Calculated properties

crystal	space group	case	theory	remark	result
a-InGaZnO (In:Ga:Zn = 1:4:1)	-	O atom (bonded to 1 In, 2 Ga and 1 Zn; 2.93 Å from the defect) at interstitial H (charge +1; as a hydroxyl; nearest metals Ga at 2.5 Å, Ga at 2.6 Å, Ga at 2.6 Å, Ga at 3.1 Å and Ga at 3.2 Å)	DFT-r2SCAN	such values missed their lab check; a learned potential made the glass	¹⁷O NMR quadrupolar coupling parameter C_Q 3.94 MHz; EFG asymmetry parameter η 0.74
B diffusion along the Σ5 (001) twist grain boundary in bcc W	-	-	RPBE	the same calculation in r2SCAN missed its lab check	Q ∥ [310] (incl. any defect formation) 2.01 eV; Q ∥ [-130] (incl. any defect formation) 1.99 eV; minimum activation energy over directions, referenced to bulk diffusion 0.43 eV; ΔQ + E_seg for the direction of lowest activation energy, with ΔQ = Qgb − Q_bulk -3.63 eV
dimerized Ge(100) (2×1) with a monolayer of H, one on each dimer atom	-	C atom (in CH3; bonded to 3 H, and to Ge of the surface) of the adsorbed product of the step Ge-H* + AlMe2(OiPr) → Ge-Me* + AlHMe(OiPr), coverage 0.78 per nm²	PBEsol ΔSCF on r2SCAN+rVV10 geometries	not checked against measurements; the product may have lower forms	C 1s CLS (reference: C bonded to 3 H and Al in AlMe2(OiPr) gas) -1.00 eV
adsorbate-free Cu(111)	-	reaction SiH2* → SiH* + H* (further dissociation; following SiH4 → SiH3* + H* and then SiH3* → SiH2* + H*; the grafted Si is bonded to three Cu of the surface), 0.88 nm² cell	RPBE//r2SCAN+rVV10	not checked against measurements	reaction energy 0.01 eV; reaction energy for forming the product at the most favorable site found -0.04 eV
gas-phase dissociation MoCl5(thf)⁺ → MoCl4(thf)⁺ + Cl	-	thf: tetrahydrofuran	ωB97M-V//ωB97X-D3(BJ)	not checked against measurements; far from the other functionals	0 K dissociation energy 1.02 eV
tetragonal (P42/nmc) HfO2 with Ho on 12.5% of the cation sites and compensating vacancies on 3.12% of the O sites	-	stress-free, one quasi-random Hf28Ho4O62 cell	r2SCAN+rVV10	the tetragonal cell is distorted, and is tetragonal only on average	theoretical density 10.339 g/cc
hafnon (hafnium(IV) silicate)	-	O-site N complexed with Si-site P, in its lowest form at each charge	DFT-HSE06	the supercell may bias an open shell's anisotropy; not checked against measurements	min eig(Pij), elastic dipole tensor, q = +1, EF − E_VBM = 0 (positive for expansion) -2.4 eV; P2 (principal elastic dipole components ordered P1 ≤ P2 ≤ P3, positive = expansive), q = +1, EF = E_VBM 0.0 eV; largest eigenvalue of the defect force-dipole tensor at charge +1, with the Fermi level at the valence band edge (positive when the defect expands the lattice) 3.2 eV
In2O3 (amorphous)	-	O atom (bonded to 4 In; to 3 In without the defect; 3.34 Å from the defect) at an O vacancy holding two H (charge 0; as two H on metals; the missing O was bonded to 3 In; nearest metals In at 2.2 Å, In at 2.3 Å, In at 2.4 Å, In at 3.2 Å and In at 3.2 Å)	LAK on r2SCAN geometries	such values missed their lab check; a learned potential made the glass	¹⁷O NMR quadrupolar coupling parameter C_Q 2.24 MHz
Si3H8(ads) → SiH3SiH2SiH2(ads) + H(ads) on Mo3Si(110) (Si termination, Cl precoverage 8.9 nm⁻²)	-	1.35 nm² cell	harmonic transition-state theory on RPBE//rev-vdW-DF2	the barrier may be too high, as the path starts above the reactants' lowest state; the saddle has no imaginary mode on a rigid slab; the layer rearranges into a higher form than its reference, and a lower one may exist; the barrier may be too low, as DFT didn't follow the whole path	base-10 logarithm of the reaction probability per incident gas molecule at 300 °C, if not blocked by the layer -30.1
the aqueous cleavage of the Si-Br bond of Si(SiH3)3-Br (a cluster model of silicon after a halogen's etch) by HO2⁻ (keeping its O-O bond)	-	3 further explicit waters, etchant at 1 mol/L, associative path	r2SCAN-D4/SMD//B3LYP-D4	this method missed its lab check; no saddle was found, so a constrained structure stands in for it	first transition-state free energy referenced to the reactants at infinite separation (silicon–oxygen bond formation, 25 °C) 19.8 kJ mol⁻¹; Gibbs free energy of TS2 (Si–Br bond cleavage) relative to the separated reactants at 25 °C -55.1 kJ mol⁻¹
Cd-substituted 4H-SiC (P63mc, dopant concentration 7.6×10²⁰ cm⁻³, 1.56% of C positions)	-	periodic array of neutral dopants, site beside 4 Si (hexagonal), at the undoped r2SCAN lattice, site symmetry 3m, no spin-orbit coupling	TASK on r2SCAN geometries	not checked against measurements	theoretical lowest minority-spin in-gap impurity band centre, E − E_VBM 1.92 eV; theoretical lower band edge of the lowest impurity band in the minority-spin channel inside the gap, above the valence-band top 1.83 eV; theoretical top of the lowest impurity band in the minority-spin channel in the band gap, measured from the valence band maximum 1.97 eV; filling of the lowest minority-spin impurity-derived band between the VBM and CBM 100 %; Cd-projected weight of the lowest spin-minority gap impurity band 29 %; weight of the lowest minority-spin in-gap impurity band on the atoms neighboring Cd 29 %
SiH3CH3 adsorbed on Si-terminated PtSi(011) (b < a < c) precovered with 5.1 F nm⁻²	-	1.58 nm² cell	rev-vdW-DF2	it may split as it lands	adsorbate net charge from Bader charge analysis 0.18 e; change in work function due to adsorption -0.55 eV; highest harmonic wavenumber of the adsorbate 3059 1/cm
Zr at the coincidence interface of Ir(111) with Si-terminated 3C-SiC(111)	-	one solute atom per 0.77 nm², matched at 4:3 surface cells, rotated by 30°, SiC strained by 1.9% and 1.9%	RPBE	the same calculation in r2SCAN missed its lab check; an idealized interface, with no sites tried inside the SiC; the conductor would break within itself first; includes a transfer of charge that parted faces wouldn't have	Δ(2γ_int) per solute atom in the Rice-Wang model, solute on the SiC fracture surface (negative = embrittling) 2.62 eV
bare rutile TiO2(110)	-	ordered monolayer of the thiol C12H23F3S (R-SH → RS* + H*, R = 12,12,12-trifluorododecyl, H* on a surface anion), 2.61 molecules per nm², 1 per cell	BEEF-vdW on rev-vdW-DF2 geometries	not checked against measurements; sensitive to the slab's thickness	energy change per molecule on reaction of the gas with the uncoated surface (negative if energy is released) -1.26 eV
gas-phase abstraction pathway from Cu(dmap)2 + H to Cu(CH3N(CH3)CH2C(CH3)O)(dmap) + H2	-	dmap: 1-dimethylamino-2-propoxide	r2SCAN-D4//ωB97X-D3(BJ)	the same calculation in ωB97M-V missed its lab check on transition metals' reaction enthalpies	H(products) − H(reactants) at 298 K -129.7 kJ mol⁻¹
monoclinic HfO2(-111) hydroxylated to 2.3 terminal OH/nm² and 2.3 bridging OH/nm²	-	reaction O-AlMe2* + H2O → O-AlMe(OH)* + CH4 (co-reactant's ligand exchange; following O-H* + AlMe3 → O-AlMe2* + CH4; the grafted Al is bonded to one O and one OH of the surface), 1.31 nm² cell	RPBE//r2SCAN+rVV10	not checked against measurements	energy change on reactant adsorption (adsorbed minus separated) -0.70 eV; ΔE_rxn (separated reactants → separated products) -2.18 eV; ΔE (separated reactants → adsorbed products, before desorption) -1.99 eV; ΔE_des (gaseous product) -0.19 eV
elemental ruthenium	P63/mmc	Ti_Ru-B_i pair, 96-site supercell, 3.57 Å apart, sharing 2 host neighbours, B beside 6 Ru	RPBE on rescaled r2SCAN geometries	not checked against measurements	binding energy Eb (positive values indicate an attractive interaction) 0.080 eV
intergranular diffusion of Mn along the Σ5 (310)[001] symmetrical tilt boundary in fcc Rh	-	-	DFT-PBEsol	the same calculation in r2SCAN missed its lab check	E(substitutional Mn) − E(most stable Mn state there) 0.00 eV; energy difference between the substitutional Mn–vacancy pair on Rh sites and the most stable state of Mn there 1.45 eV; relative energy of the Mn interstitial or interstitialcy, referenced to the most stable Mn state there 0.45 eV
rutile germanium(IV) oxide	-	Ge-site Zn, net spin 2 μB at charge 0 and 1 μB at charge -1, in a metastable form at charge 0	DD-r2SCAN	-	configuration coordinate displacement ΔQ for the 0/-1 transition 3.32 amu^½ Å; maximum ionic displacement between the 0 and -1 charge states 0.22 Å
Pt3Ge2	Cmcm	-	DFT-r2SCAN	not checked against measurements; the lattice has imaginary phonons at 295 K in one or more functionals	SF, summed over both spins 23.5 Å⁻²; ⟨vF⟩ 7.49 ×10⁵ m/s; density of states at the Fermi level 0.351 states/(eV atom)
silicon carbodiimide nitride	Aea2	C-site Pt	DD-RSH-CAM	spin-orbit coupling matters here, and is left out; less sure for a partly filled d or f shell	ε(0/+) − Ev 1.86 eV; Ec − ε(0/+) 5.60 eV; ε(−/0) − Ev 3.82 eV; Ec − ε(−/0) 3.64 eV; ε(2−/−) − Ev 4.66 eV; Ec − ε(2−/−) 2.80 eV
zinc monoselenide	-	vacant Zn site, net spin 1 μB at charge +1 and 0 μB at charge 0	HISS	the same atoms are lower as another defect; from an extrapolated curve; such barriers missed their lab check, and real ones can be far lower	classical hole capture barrier at charge 0 from the configuration coordinate diagram 0.01 eV; Marcus activation energy for hole capture by the defect in charge state 0 0.02 eV
molybdenum mononitride	Pnma	Ge interstitial	RPBE on r2SCAN geometries	not checked against measurements; the perfect host can distort, which makes this less sure; it pushes an atom of N off its site	dissolution energy of Ge, referenced to bulk Ge 6.66 eV
H_i defect in amorphous In-Sn-Zn oxide, cation ratio In:Sn:Zn = 1:1:1	-	-	HSE06 (relaxed in HSE06)	a learned potential made the glass; not checked against measurements; leaves out levels buried in the valence band; some of its traps are shallow in r2SCAN, and may ionise in a larger cell	site-to-site standard deviation of the filled KS defect state, q = -1, hydroxyl plus two trapped electrons 0.31 eV
β-gallium sesquioxide	-	Ga-site Li complexed with Ga-site Zr, charge -1, on the Ga site with 6 O at 1.94 to 2.07 Å	DFT-r2SCAN	such values missed their lab check	initial-state ΔBE(O 1s) vs. defect-free crystal (single atom at r = 1.4 Å from defect center) -0.65 eV; initial-state ΔBE(O 1s) vs. defect-free crystal (single atom at r = 1.6 Å from defect center) -0.78 eV; initial-state ΔBE(O 1s) vs. defect-free crystal (single atom at r = 2.4 Å from defect center) -1.22 eV; initial-state ΔBE(O 1s) vs. defect-free crystal (single atom at r = 2.5 Å from defect center) -1.05 eV; initial-state ΔBE(O 1s) vs. defect-free crystal (single atom at r = 2.6 Å from defect center) -0.09 eV; initial-state ΔBE(O 1s) vs. defect-free crystal (single atom at r = 2.7 Å from defect center) -0.37 eV
diffusion of the N vacancy along the Σ13 (320)[001] symmetric tilt grain boundary in rock-salt TiN	-	-	RPBE	not checked against measurements	defect segregation energy, E_seg, from the TiN bulk to the boundary (negative for attraction) -0.23 eV
Ta3B4	Immm	-	RPBE	not checked against measurements	ballistic conductance per unit area across the (001) plane 0.611 ×10¹⁵ S/m²; ballistic conductance per unit area across the (100) plane 0.793 ×10¹⁵ S/m²; ballistic conductance per unit area across the (010) plane 0.709 ×10¹⁵ S/m²; ballistic conductance per unit area across the (110) plane 0.713 ×10¹⁵ S/m²; ballistic conductance per unit area across the (101) plane 0.786 ×10¹⁵ S/m²; ballistic conductance per unit area across the (011) plane 0.705 ×10¹⁵ S/m²
cubic Y2O3	Ia-3	Ca on Y's site next to N on O's site, charge +2, spin 1, on the Y site with 6 O at a mean 2.28 Å, about C1 symmetry, nucleus: Y with 5 O at 2.13 to 2.28 Å and 1 N at 2.67 Å, 2.67 Å from the atom with the most spin	DFT-HSE06	the isotropic part lacks core polarization	⁸⁹Y Fermi contact coupling a_iso -3.03 MHz; axial component b of the ⁸⁹Y hyperfine tensor (where A∥ = a + 2b) -1.14 MHz
the reaction SiH3SiH2SiH2* → SiH2SiH2* + SiH3* on Co/Si-terminated CoSi2(110)	-	-	rev-vdW-DF2	not checked against measurements; a bond is so stretched that an adsorbate may be little more than its pieces	reaction energy with each species adsorbed separately -0.92 eV
the reaction Mo(CH2CHCH2)Cp(CO)2* → Mo(cyclo[CCHCHCHCH])(CH2CHCH2)(CO)2* + H* on Mo(110) precovered with 4.6 O per nm²	-	1.75 nm² cell	harmonic transition-state theory on rev-vdW-DF2	this method missed its lab check on clean surfaces' barriers; the barrier may be too high, as the path starts above the reactants' lowest state; any barrier to entering the layer is left out; may be too fast, as any rise to the separated fragments isn't counted	base-10 logarithm of the reaction probability per incident gas molecule at 300 °C, if not blocked by the layer 0.0
single Ir impurity atom in glassy SiOₓ with x = 1.5	-	charge -1, mean over cells' lowest sites	DFT-r2SCAN	this method missed its lab check; the glass is a bond-switching model	dNN of Ir 2.23 Å
gaseous SbCl3(NHMe2)	-	name: trichloro(dimethylamine)antimony	binary-encounter-Bethe (BEB) theory on G0W0 levels//ωB97X-D3(BJ)	not checked against measurements	⟨σ_ion v⟩ for Maxwellian electrons at kT_e = 2 eV 6.2e-16 m³/s; ⟨σ_ion v⟩ for Maxwellian electrons at kT_e = 3 eV 5.2e-15 m³/s; ⟨σ_ion v⟩ for Maxwellian electrons at kT_e = 5 eV 3.4e-14 m³/s; ⟨σ_ion v⟩ for Maxwellian electrons at kT_e = 10 eV 1.7e-13 m³/s